Simulation summary

| Crystal | System | Method | Remark | Result |
|---|---|---|---|---|
| bare Mo(110) | reaction Mo(C6H6)2 → C12H11Mo* + H* (by C-H scission) at a full inhibitor layer of (dimethylamino)trimethylsilane (bound by SiMe3(NMe2) → SiC5H14N* + ½ H2; 2.0 per nm²), 1.54 nm² cell, gas at 10 Pa | transition-state theory on rev-vdW-DF2//r2SCAN+rVV10 | not checked against measurements; a structure isn't fully relaxed; an unconfirmed saddle; the inhibitors move aside, over an unknown barrier; with estimated vibrations | log10 of the reactive sticking coefficient at 250 °C -8.4 |
| W (110), bare | reaction MoCl5 → MoCl4* + Cl* at a full inhibitor layer of hexanethiol (bound by HexSH → C6H13S* + ½ H2; 6.1 per nm²), surface cell area 1.48 nm², p = 10 Pa | transition-state theory on optB88-vdW//r2SCAN+rVV10 | not checked against measurements; each molecule is taken to wait as the bound ion; from a constrained structure, not a true saddle; the inhibitors move aside, over an unknown barrier; the top may be a constrained point on the way into the layer; with estimated vibrations | log10 of the reactive sticking coefficient at 400 °C -26.1 |
| reaction Hf(CH3O)4(g) + Si2H6(g) → Hf(CH3O)3(SiH3)(g) + SiH3OCH3(g) | - | transition-state theory with Eckart tunneling on ωB97M-V//ωB97X-D3(BJ) | not checked against measurements | decadic logarithm of the fraction of reactive collisions in the infinite-pressure limit at 100 °C -17.1; decadic logarithm of the fraction of reactive collisions in the infinite-pressure limit at 200 °C -14.6; decadic logarithm of the fraction of reactive collisions in the infinite-pressure limit at 300 °C -12.9; decadic logarithm of the fraction of reactive collisions in the infinite-pressure limit at 400 °C -11.7 |
| gas-phase reaction Hf(N(CH3)2)3Cp + HOSiH2OSiH2OH → Hf(OSiH2OSiH2OH)(N(CH3)2)2Cp + HN(CH3)2 | second reactant: a molecular model of a pair of neighbouring silanols; surface modeled: silica | transition-state theory with Eckart tunneling on ωB97M-V//ωB97X-D3(BJ) | not checked against measurements; a proton relay through the neighboring OH wasn't searched, and can be far lower; overstated, as the saddle lies below the reactants | decadic logarithm of the fraction of reactive collisions in the infinite-pressure limit at 100 °C -2.2; decadic logarithm of the fraction of reactive collisions in the infinite-pressure limit at 200 °C -3.6; decadic logarithm of the fraction of reactive collisions in the infinite-pressure limit at 300 °C -4.6; decadic logarithm of the fraction of reactive collisions in the infinite-pressure limit at 400 °C -5.2 |
| amorphous Ta2O5 with 4.7×10¹⁴ OH/cm² | reaction O-H* + Hf(NEtMe)4 → O-Hf(NEtMe)3* + HNEtMe (Hf(NEtMe)4 = tetrakis(ethylmethylamido)hafnium), surface cell area 1.27 nm², p = 10 Pa | transition-state theory on optB88-vdW//r2SCAN+rVV10 | r2SCAN+rVV10 missed its lab check on sticking probabilities; an upper limit; no saddle was found; one patch of a glass that a learned potential made; the slab has a lower form | log10 of the reactive sticking coefficient at 250 °C 0.0 |
| gas-phase reaction HCl + Si(OCH3)(OSiH3)3 → Si(OH)(OSiH3)3 + CH3Cl | second reactant: a molecular model of a methoxy group; surface modeled: silica | transition-state theory with Eckart tunneling on ωB97M-V//ωB97X-D3(BJ) | not checked against measurements | decadic logarithm of the fraction of reactive collisions in the infinite-pressure limit at 100 °C -36.8; decadic logarithm of the fraction of reactive collisions in the infinite-pressure limit at 200 °C -30.0; decadic logarithm of the fraction of reactive collisions in the infinite-pressure limit at 300 °C -25.5; decadic logarithm of the fraction of reactive collisions in the infinite-pressure limit at 400 °C -22.4 |
| gas-phase reaction Si(OCH3)3(CH2CH2CH3) + Si(O)(OSiH3)3 → Si(OCH3)3(CH2CH2CH2) + Si(OH)(OSiH3)3 | second reactant: a molecular model of a non-bridging oxygen, which is an Si-O radical; surface modeled: silica | transition-state theory with Eckart tunneling on ωB97M-V//ωB97X-D3(BJ) | not checked against measurements; overstated, as the saddle lies below the reactants | decadic logarithm of the fraction of reactive collisions in the infinite-pressure limit at 100 °C -4.5; decadic logarithm of the fraction of reactive collisions in the infinite-pressure limit at 200 °C -5.3; decadic logarithm of the fraction of reactive collisions in the infinite-pressure limit at 300 °C -5.8; decadic logarithm of the fraction of reactive collisions in the infinite-pressure limit at 400 °C -6.1 |
| methylated amorphous SiO2 (a model of SiOCH), with 2.8 Si-CH3 and 1.4 OH per nm² | reaction O-H* + Ta(NtBu)(NMe2)3 → O-Ta(NtBu)(NMe2)2* + HNMe2 (Ta(NtBu)(NMe2)3 = (tert-butylimido)tris(dimethylamido)tantalum), 1.45 nm² cell, gas at 10 Pa | transition-state theory on rev-vdW-DF2//r2SCAN+rVV10 | this method missed its lab check on sticking probabilities; an upper limit; no saddle was found; one patch of a glass that a learned potential made; the slab may have a lower form | log10 of the reactive sticking coefficient at 250 °C 0.0 |
| amorphous HfO2 with 6.7 OH per nm², carrying the product of O-H* + MoO2Cl2 → O-MoO2Cl* + HCl | reaction MoO2Cl* + H2 → MoHO2* + HCl, 1.19 nm² cell, gas at 10 Pa | transition-state theory on HSE06-D3(BJ)//r2SCAN+rVV10 | not checked against measurements; no saddle was found; one patch of a glass that a learned potential made | log10 of the reactive sticking coefficient at 250 °C -14.2 |
| the gas-phase insertion MoF6 + SiCl2 → Mo(SiCl2F)F5 | - | transition-state theory with Eckart tunneling on ωB97M-V//ωB97X-D3(BJ) | this method missed its lab check on rates; may be far slower at low pressure | decadic logarithm of the fraction of reactive collisions in the infinite-pressure limit at 100 °C -9.9; decadic logarithm of the fraction of reactive collisions in the infinite-pressure limit at 200 °C -8.8; decadic logarithm of the fraction of reactive collisions in the infinite-pressure limit at 300 °C -8.1; decadic logarithm of the fraction of reactive collisions in the infinite-pressure limit at 400 °C -7.6 |
| gas-phase oxidative addition RhCp(CO) + CH4 → RhH(CH3)Cp(CO) | - | transition-state theory with Eckart tunneling on ωB97M-V//ωB97X-D3(BJ) | this method missed its lab check on rates; overstated, as the saddle lies below the reactants; may be far slower at low pressure | decadic logarithm of the fraction of reactive collisions in the infinite-pressure limit at 100 °C -1.0; decadic logarithm of the fraction of reactive collisions in the infinite-pressure limit at 200 °C -1.6; decadic logarithm of the fraction of reactive collisions in the infinite-pressure limit at 300 °C -2.0; decadic logarithm of the fraction of reactive collisions in the infinite-pressure limit at 400 °C -2.2 |
| the gas-phase reaction Hf(CH3O)3Cp + cyclo[NHSiH2NHSiH2] → Hf(NHSiH2NHSiH2(cyclo[CHCHCHCHCH]))(CH3O)3 | second reactant: a molecular model of a silazane ring of two Si; surface modeled: silicon nitride | transition-state theory with Eckart tunneling on ωB97M-V//ωB97X-D3(BJ) | not checked against measurements; another of the model's groups binds in the highest saddle, which may lie too low; a structure keeps a stray imaginary mode | decadic logarithm of the fraction of reactive collisions in the infinite-pressure limit at 100 °C -16.1; decadic logarithm of the fraction of reactive collisions in the infinite-pressure limit at 200 °C -14.2; decadic logarithm of the fraction of reactive collisions in the infinite-pressure limit at 300 °C -12.9; decadic logarithm of the fraction of reactive collisions in the infinite-pressure limit at 400 °C -12.0 |
| gas-phase ligand exchange between SiCl(CH3)3 and Al(CH3)3 to form Si(CH3)4 and Al(CH3)2Cl | - | transition-state theory with Eckart tunneling on ωB97M-V//ωB97X-D3(BJ) | not checked against measurements | decadic logarithm of the fraction of reactive collisions in the infinite-pressure limit at 100 °C -19.2; decadic logarithm of the fraction of reactive collisions in the infinite-pressure limit at 200 °C -16.4; decadic logarithm of the fraction of reactive collisions in the infinite-pressure limit at 300 °C -14.6; decadic logarithm of the fraction of reactive collisions in the infinite-pressure limit at 400 °C -13.3 |
| the gas-phase ligand exchange TiI4 + Zn(C2H5)2 → Ti(C2H5)I3 + Zn(C2H5)I | - | transition-state theory with Eckart tunneling on ωB97M-V//ωB97X-D3(BJ) | not checked against measurements; part of the path wasn't followed, so the barrier may be higher; overstated, as the saddle lies below the reactants | decadic logarithm of the fraction of reactive collisions in the infinite-pressure limit at 100 °C -5.4; decadic logarithm of the fraction of reactive collisions in the infinite-pressure limit at 200 °C -5.5; decadic logarithm of the fraction of reactive collisions in the infinite-pressure limit at 300 °C -5.6; decadic logarithm of the fraction of reactive collisions in the infinite-pressure limit at 400 °C -5.6 |
| bare TiN(100) | reaction MoOCl4 → MoOCl3* + Cl* at a full inhibitor layer of butylphosphonic acid (bound by BuPO3H2 → PC4H10O3* + ½ H2; 5.6 per nm²), 1.78 nm² cell, gas at 10 Pa | transition-state theory on rev-vdW-DF2//r2SCAN+rVV10 | not checked against measurements; a surface atom is drawn up, over an unknown barrier; each molecule is taken to wait as the bound ion; from a constrained structure, not a true saddle; its electronic state is in doubt; with estimated vibrations | log10 of the reactive sticking coefficient at 400 °C -45.4 |
| amorphous Al2O3 with 7.2×10¹⁴ OH/cm² | reaction [C2H3O2]* + Ru(EtCp)2 → EtCp* + [C2H3O2]Ru(EtCp)* (Ru(EtCp)2 = bis(ethylcyclopentadienyl)ruthenium) at a full inhibitor layer of acetic acid (bound by AcOH + OH* → C2H3O2* + H2O; 5.4 per nm²), surface cell area 1.11 nm², p = 10 Pa | transition-state theory on rev-vdW-DF2//r2SCAN+rVV10 | not checked against measurements; from a constrained structure, not a true saddle; one patch of a glass that a learned potential made; the reference layer relaxed to a lower form; the slab has a lower form; with estimated vibrations | log10 of the reactive sticking coefficient at 250 °C -50.2 |
| amorphous Si3N4 with surface densities of 4.3 NH2 and 4.3 NH per nm² | reaction N-H* + TaCl5 → N-TaCl4* + HCl, surface cell area 1.16 nm², p = 10 Pa | transition-state theory on rev-vdW-DF2//r2SCAN+rVV10 | this method missed its lab check on sticking probabilities; its edge-sharing tetrahedra may be unusually reactive; one patch of a glass that a learned potential made; the slab has a lower form | log10 of the reactive sticking coefficient at 250 °C 0.0 |
| the gas-phase ligand exchange AlH(CH3)2 + SiH2I2 → Al(CH3)2I + SiH3I | - | transition-state theory with Eckart tunneling on ωB97M-V//ωB97X-D3(BJ) | not checked against measurements; overstated, as the saddle lies below the reactants | decadic logarithm of the fraction of reactive collisions in the infinite-pressure limit at 100 °C -6.0; decadic logarithm of the fraction of reactive collisions in the infinite-pressure limit at 200 °C -5.9; decadic logarithm of the fraction of reactive collisions in the infinite-pressure limit at 300 °C -5.8; decadic logarithm of the fraction of reactive collisions in the infinite-pressure limit at 400 °C -5.8 |
| gas-phase reaction ScBr3 + HCOOH → Sc(HCOO)Br2 + HBr | - | transition-state theory with Eckart tunneling on ωB97M-V//ωB97X-D3(BJ) | this method missed its lab check on rates; in ωB97M-V at 300 °C it's limited by collisions, so only an upper bound; overstated, as the saddle lies below the reactants | decadic logarithm of the fraction of reactive collisions in the infinite-pressure limit at 100 °C 0.0; decadic logarithm of the fraction of reactive collisions in the infinite-pressure limit at 200 °C 0.0; decadic logarithm of the fraction of reactive collisions in the infinite-pressure limit at 300 °C -0.1; decadic logarithm of the fraction of reactive collisions in the infinite-pressure limit at 400 °C -0.4 |
| gas-phase reaction of CuCl with CH4 giving the oxidative-addition product CuH(CH3)Cl | - | transition-state theory with Eckart tunneling on ωB97M-V//ωB97X-D3(BJ) | this method missed its lab check on rates; needs a change of spin, so may be far slower; may be far slower at low pressure; a path in another spin may be far faster | log10 of the per-collision reaction efficiency for the triplet channel at 100 °C in the high-pressure limit -50.9; log10 of the per-collision reaction efficiency for the triplet channel at 200 °C in the high-pressure limit -40.5; log10 of the per-collision reaction efficiency for the triplet channel at 300 °C in the high-pressure limit -33.6; log10 of the per-collision reaction efficiency for the triplet channel at 400 °C in the high-pressure limit -28.7 |
| the gas-phase reaction Hf(CH3)2Cp2 + C6H5OH → Hf(OC6H5)(CH3)2Cp + CpH | second reactant: a molecular model of a phenolic hydroxyl; surface modeled: an oxidised carbon mask, or a resist | transition-state theory with Eckart tunneling on ωB97M-V//ωB97X-D3(BJ) | not checked against measurements; part of the path wasn't followed, so the barrier may be higher | decadic logarithm of the fraction of reactive collisions in the infinite-pressure limit at 100 °C -16.2; decadic logarithm of the fraction of reactive collisions in the infinite-pressure limit at 200 °C -14.3; decadic logarithm of the fraction of reactive collisions in the infinite-pressure limit at 300 °C -13.0; decadic logarithm of the fraction of reactive collisions in the infinite-pressure limit at 400 °C -12.1 |
| gas-phase oxidative addition Ru(PhEt) + H2O → RuH(PhEt)(OH) | PhEt: ethylbenzene | transition-state theory with Eckart tunneling on ωB97M-V//ωB97X-D3(BJ) (ωB97X-V for some structures) | this method missed its lab check on rates; needs a change of spin, so may be far slower; may be far slower at low pressure | log10 of the per-collision reaction probability for the singlet pathway at 100 °C in the high-pressure limit -8.9; log10 of the per-collision reaction probability for the singlet pathway at 200 °C in the high-pressure limit -8.1; log10 of the per-collision reaction probability for the singlet pathway at 300 °C in the high-pressure limit -7.5; log10 of the per-collision reaction probability for the singlet pathway at 400 °C in the high-pressure limit -7.1 |
| gas-phase reaction TiCl4 + cyclo[CH2SiH2CH2SiH2] → Ti(CH2SiH2CH2SiH2Cl)Cl3 | second reactant: a molecular model of a carbosilane ring of two Si; surface modeled: a low-k organosilicate | transition-state theory with Eckart tunneling on ωB97M-V//ωB97X-D3(BJ) | not checked against measurements; another of the model's groups binds in the highest saddle, which may lie too low | decadic logarithm of the fraction of reactive collisions in the infinite-pressure limit at 100 °C -23.0; decadic logarithm of the fraction of reactive collisions in the infinite-pressure limit at 200 °C -19.3; decadic logarithm of the fraction of reactive collisions in the infinite-pressure limit at 300 °C -16.9; decadic logarithm of the fraction of reactive collisions in the infinite-pressure limit at 400 °C -15.2 |
| gas-phase ligand exchange between Pt(CH3)2(CO)2 and AlCl3 to form Pt(CH3)Cl(CO)2 and Al(CH3)Cl2 | - | transition-state theory with Eckart tunneling on ωB97M-V//ωB97X-D3(BJ) | not checked against measurements; overstated, as the saddle lies below the reactants | decadic logarithm of the fraction of reactive collisions in the infinite-pressure limit at 100 °C -6.8; decadic logarithm of the fraction of reactive collisions in the infinite-pressure limit at 200 °C -6.7; decadic logarithm of the fraction of reactive collisions in the infinite-pressure limit at 300 °C -6.6; decadic logarithm of the fraction of reactive collisions in the infinite-pressure limit at 400 °C -6.5 |
| gas-phase ligand exchange between NbF5 and SiH2Cl2 to form NbClF4 and SiH2ClF | - | transition-state theory with Eckart tunneling on ωB97M-V//ωB97X-D3(BJ) | not checked against measurements | decadic logarithm of the fraction of reactive collisions in the infinite-pressure limit at 100 °C -10.9; decadic logarithm of the fraction of reactive collisions in the infinite-pressure limit at 200 °C -9.7; decadic logarithm of the fraction of reactive collisions in the infinite-pressure limit at 300 °C -8.9; decadic logarithm of the fraction of reactive collisions in the infinite-pressure limit at 400 °C -8.3 |
| gas-phase abstraction Ti(N(CH3)2)4 + H → Ti(CH3NCH2)(N(CH3)2)3 + H2 | - | transition-state theory with Eckart tunneling on ωB97M-V//ωB97X-D3(BJ) | not checked against measurements | decadic logarithm of the fraction of reactive collisions in the infinite-pressure limit at 100 °C -3.4; decadic logarithm of the fraction of reactive collisions in the infinite-pressure limit at 200 °C -3.1; decadic logarithm of the fraction of reactive collisions in the infinite-pressure limit at 300 °C -2.8; decadic logarithm of the fraction of reactive collisions in the infinite-pressure limit at 400 °C -2.7 |
| reaction ZrF4(g) + SiH4(g) → Zr(SiH3)F3(g) + HF(g) | - | transition-state theory with Eckart tunneling on ωB97M-V//ωB97X-D3(BJ) | not checked against measurements | decadic logarithm of the fraction of reactive collisions in the infinite-pressure limit at 100 °C -31.8; decadic logarithm of the fraction of reactive collisions in the infinite-pressure limit at 200 °C -25.7; decadic logarithm of the fraction of reactive collisions in the infinite-pressure limit at 300 °C -21.6; decadic logarithm of the fraction of reactive collisions in the infinite-pressure limit at 400 °C -18.8 |
| bimolecular gas-phase O-transfer step from RuO4 + CO to RuO3 + CO2 | - | transition-state theory with Eckart tunneling on ωB97M-V//ωB97X-D3(BJ) | this method missed its lab check on rates; spin-contaminated; a far lower saddle may exist | decadic logarithm of the fraction of reactive collisions in the infinite-pressure limit at 100 °C -18.2; decadic logarithm of the fraction of reactive collisions in the infinite-pressure limit at 200 °C -15.0; decadic logarithm of the fraction of reactive collisions in the infinite-pressure limit at 300 °C -12.8; decadic logarithm of the fraction of reactive collisions in the infinite-pressure limit at 400 °C -11.3 |
| the gas-phase reaction Hf(N(CH3)2)4 + cyclo[CH2SiH2CH2SiH2] → Hf(CH2SiH2CH2SiH2N(CH3)2)(N(CH3)2)3 | second reactant: a molecular model of a carbosilane ring of two Si; surface modeled: a low-k organosilicate | transition-state theory with Eckart tunneling on ωB97M-V//ωB97X-D3(BJ) | not checked against measurements; another of the model's groups binds in the highest saddle, which may lie too low | decadic logarithm of the fraction of reactive collisions in the infinite-pressure limit at 100 °C -11.4; decadic logarithm of the fraction of reactive collisions in the infinite-pressure limit at 200 °C -10.6; decadic logarithm of the fraction of reactive collisions in the infinite-pressure limit at 300 °C -10.1; decadic logarithm of the fraction of reactive collisions in the infinite-pressure limit at 400 °C -9.6 |
| gas-phase reaction between WOF4 and SiH4 yielding the addition product WH(SiH3O)F4 | - | transition-state theory with Eckart tunneling on ωB97M-V//ωB97X-D3(BJ) | not checked against measurements; may be far slower at low pressure | decadic logarithm of the fraction of reactive collisions in the infinite-pressure limit at 100 °C -19.0; decadic logarithm of the fraction of reactive collisions in the infinite-pressure limit at 200 °C -15.8; decadic logarithm of the fraction of reactive collisions in the infinite-pressure limit at 300 °C -13.6; decadic logarithm of the fraction of reactive collisions in the infinite-pressure limit at 400 °C -12.1 |
| the gas-phase abstraction SnCl2 + H → SnCl + HCl | - | transition-state theory with Eckart tunneling on ωB97M-V//ωB97X-D3(BJ) | overstated, as the saddle lies below the reactants | decadic logarithm of the fraction of reactive collisions in the infinite-pressure limit at 100 °C -1.2; decadic logarithm of the fraction of reactive collisions in the infinite-pressure limit at 200 °C -1.4; decadic logarithm of the fraction of reactive collisions in the infinite-pressure limit at 300 °C -1.5; decadic logarithm of the fraction of reactive collisions in the infinite-pressure limit at 400 °C -1.6 |
| reaction AlH(CH3)2(g) + SiH2Cl2(g) → Al(SiHCl2)(CH3)2(g) + H2(g) | - | transition-state theory with Eckart tunneling on ωB97M-V//ωB97X-D3(BJ) | not checked against measurements | decadic logarithm of the fraction of reactive collisions in the infinite-pressure limit at 100 °C -19.9; decadic logarithm of the fraction of reactive collisions in the infinite-pressure limit at 200 °C -16.9; decadic logarithm of the fraction of reactive collisions in the infinite-pressure limit at 300 °C -14.9; decadic logarithm of the fraction of reactive collisions in the infinite-pressure limit at 400 °C -13.5 |